Calculated properties

[RPBE//rev-vdW-DF2] Al(N(CH₃)₂)2(acac) adsorbate on the (Al,Rh)-terminated RhAl(110) slab, acac: acetylacetonate (remark: the same calculation in rev-vdW-DF2 missed its lab check): chemisorption or physisorption energy (negative if bound) = 0.57 eV, energy of formation from Al(s), CH₄(g), H₂O(g), NH₃(g) and H₂(g) = 9.44 eV
[ωB97M-V//ωB97X-D3(BJ)] the gas-phase dissociative electron attachment e⁻ + MoI2 → MoI⁻ + I (remark: not checked against measurements): thermochemical threshold at 0 K = 1.07 eV
[HSE06-D3(BJ)//r2SCAN+rVV10 with a CCSD(T) cluster correction] H-terminated Si(110) (one H per surface Si atom), etch step (*Si)(*SiH)SiF2 + HCl(g) → (*SiH)SiClF2 + *SiH (HCl breaking the Si-Si back bond; once the site has reacted with 1 HF), in-plane cell area of 1.25 nm² (remark: not checked against measurements): E_ads = E(surface + reactant) − E(surface) − E(reactant) = -0.21 eV, energy of reaction (infinitely separated reactants to product) = -1.52 eV
[r²SCAN] a regular Al-O bond near the interface of amorphous HfO2 on amorphous Al2O3, 0.3 Å into the amorphous Al2O3 from interface 2, total charge 0, reaction: among the atoms of Al-O + H2, a step that breaks H-H and forms Hf-H, Hf-H and O-H (remark: one path at one site in one model; a more direct path may be much lower; only H's modes are counted; not checked against measurements): zero-point energy correction to the forward activation energy, with hydrogen = -0.039 eV, ZPE(TS) − ZPE(initial state), D isotope = -0.027 eV, ΔZPE of the reverse barrier with hydrogen = -0.121 eV, ZPE correction to the reverse activation energy (D) = -0.086 eV, zero-point energy of the products minus that of the reactants, with hydrogen = 0.083 eV, zero-point energy correction to the reaction energy, with deuterium = 0.058 eV
[scalar-relativistic CCSD(T)] pair of neutral B and Tl atoms in vacuum, lowest-energy state found, with respect to the isolated atoms (remark: not checked against measurements; lacks spin-orbit coupling, which matters here): V(r = 0.8 Å) = 138.3 eV, V(r = 0.9 Å) = 85.59 eV, V(r = 1 Å) = 54.32 eV, V(r = 1.1 Å) = 35.00 eV, V(r = 1.2 Å) = 22.62 eV, V(r = 1.3 Å) = 14.46 eV
[r2SCAN+rVV10//rev-vdW-DF2] atomic H adsorbed on Ru(0001) precovered with 1.3 dmbd per nm², 1.59 nm² cell, dmbd: 2,3-dimethylbutadiene (remark: the same calculation in rev-vdW-DF2 missed its lab check on clean surfaces; the clean surface's cell may differ in width): change in adsorption energy relative to the clean surface (positive = weaker binding) = 0.05 eV
[transition-state theory on HSE06-D3(BJ)//r2SCAN+rVV10] non-crystalline SiO₂ with 4.1 surface OH groups per square nanometer, reaction O-H* + Mo(NtBu)2(NMe2)2 → O-Mo(NtBu)2(NMe2)* + HNMe2 (Mo(NtBu)2(NMe2)2 = bis(tert-butylimido)bis(dimethylamido)molybdenum) at a full inhibitor layer of (dimethylamino)trimethylsilane (bound by SiMe3(NMe2) + H* → SiC3H9* + C2H7N; 2.8 per nm²), 10 Pa gas pressure, 1.45 nm² cell (remark: not checked against measurements; one patch of a glass that a learned potential made; the slab has a lower form; with estimated vibrations): Arrhenius activation energy of the reaction from the adsorbed state at 250 °C = 2.32 eV, decadic logarithm of the rate coefficient in s⁻¹ for reaction out of the adsorbed state at 250 °C = -14.5, common logarithm of the rate coefficient for the reverse process (per second) at 250 °C = 11.5, log10 of the fraction of impinging molecules that react at 250 °C = -28.3
[HSE06] wurtzite aluminum nitride (space group P6₃mc), P-for-N substitution, charge +3, spin 1/2, about C1 symmetry, nucleus: N with 4 Al at 1.83 to 1.91 Å, 3.19 Å from the atom with the most spin, mean of 2 alike (remark: a lower, rearranged state exists): isotropic ¹⁴N hfcc = 8.35 MHz, ¹⁴N anisotropic hyperfine constant b (A∥ = a + 2b) = 4.00 MHz, ¹⁴N nuclear quadrupole coupling constant = 0.41 MHz, quadrupole asymmetry parameter = 0.51, net spin within the atom's Voronoi cell = 0.075 electrons, Ns↑ − Ns↓ in the atom's PAW sphere = 0.004 electrons